PBEsol gives the 16-formula-unit anatase TiO2 cell containing 2 Ga_Ti and 1 oxygen vacancy (V_O) (space group P2/m, lowest-energy configuration sampled, fully relaxed at zero pressure) (remark: not checked against measurements) a wavenumber of the lowest-lying optic mode at the Brillouin-zone centre (47-atom cell, no LO–TO splitting) of 46 cm^-1 and an ω_max(Γ) (optical modes, 47-atom cell, no LO-TO splitting) of 940 cm^-1.